Simulation summary

Pb6IrO12 (No. 148) by r2SCAN => magnetic moment per atom 0.00 Bohr magnetons per atom